Calculated properties

* the gas-phase dissociative ionization e⁻ + CHF2I → CHF2 + I⁺ + 2 e⁻: ωB97M-V//ωB97X-D3(BJ) thermochemical threshold at 0 K 12.51 eV
* gas-phase dissociative ionization e⁻ + Y(EtCp) → Y⁺ + EtCp + 2 e⁻: r2SCAN-D4//ωB97X-D3(BJ) (remark: not checked against measurements; a ground state's spin is unsure) thermochemical threshold at 0 K 9.78 eV
* gas-phase ion-pair dissociation e⁻ + AlH2Br → AlH2⁺ + Br⁻ + e⁻: PBE0-D3(BJ)//ωB97X-D3(BJ) (remark: not checked against measurements) thermochemical threshold at 0 K 8.29 eV
* reaction AlH2(OSiH3)(g) + e⁻ → AlH2(g) + SiH3O⁻(g): PBE0-D3(BJ)//ωB97X-D3(BJ) (remark: not checked against measurements) thermochemical threshold at 0 K 2.48 eV
* gas-phase ion-pair formation e⁻ + CoCp(NH3) → CoCp⁻ + NH3⁺ + e⁻: r2SCAN-D4//ωB97X-D3(BJ) (remark: not checked against measurements; a structure keeps a stray imaginary mode) thermochemical threshold at 0 K 10.41 eV
* dissociative attachment process e + TaOF → O⁻ + TaF in the gas phase: r2SCAN-D4//ωB97X-D3(BJ) (remark: not checked against measurements) thermochemical threshold at 0 K 6.80 eV
* the gas-phase dissociative electron attachment e⁻ + TaClBr4 → TaClBr3⁻ + Br: B2GP-PLYP-D3(BJ)//ωB97X-D3(BJ) (remark: not checked against measurements) thermochemical threshold at 0 K 1.14 eV
* gas-phase dissociative ionization e⁻ + Ni(CO)3(SMe2) → Ni(CO)3⁺ + Me2S + 2 e⁻: r2SCAN-D4//ωB97X-D3(BJ) (remark: not checked against measurements; the double hybrid and the other functionals disagree) thermochemical threshold at 0 K 9.68 eV
* ionizing electron–molecule collision e + Ga(NH3) → NH3 + Ga⁺ + 2e in the gas phase: r2SCAN-D4//ωB97X-D3(BJ) (remark: not checked against measurements) thermochemical threshold at 0 K 6.59 eV
* gas-phase dissociative electron attachment e⁻ + Ta(NtBu)Cl → TaCl + NtBu⁻: ωB97M-V//ωB97X-D3(BJ) (remark: not checked against measurements; includes a large, rough spin-orbit shift; spin-contaminated; a ground state's spin is unsure) thermochemical threshold at 0 K 5.48 eV
* gas-phase ion-pair dissociation e⁻ + SiHBrI → SiHI⁺ + Br⁻ + e⁻: B2GP-PLYP-D3(BJ)//ωB97X-D3(BJ) (remark: not checked against measurements) thermochemical threshold at 0 K 8.08 eV
* dissociative attachment process e + HNSi → Si⁻ + NH in the gas phase, parent molecule: iminosilylene: CCSD(T)//ωB97X-D3(BJ) (remark: not checked against measurements) thermochemical threshold at 0 K 5.09 eV